First-principles data

We ran HSE06 on r²SCAN geometries on an O atom (bonded to 3 In and 1 Zn at 1.97 to 2.22 Å) in non-crystalline InGaZnO4 formed by cooling at 3 kelvin per picosecond (no defects, quench #7) (remark: such values missed their lab check; a learned potential made the glass) and found that its ¹⁷O quadrupolar coupling constant C_Q is 1.79 MHz.